- ordered In0.25Ga0.5Al0.25Sb in P1, P1 site ordering, fraction of unlike pairs = 60%: PET-OMat-S (machine-learned potential) formation enthalpy -0.12 eV atom⁻¹
- bcc niobium: LDA calculated electronic band gap 0.00 eV; vs expt.: band gap 0 eV (a metal, no gap)